DFT-r2SCAN predicts that the (0001) surface of NaHf2N3 (space group P63/mmc) (remark: may be polar) has a surface energy of 2.0 J/m².
r2SCAN+rVV10 gives the (0001) Bi4Pb3Pd3 surface (space group R-3) a surface energy of 0.6 J/m².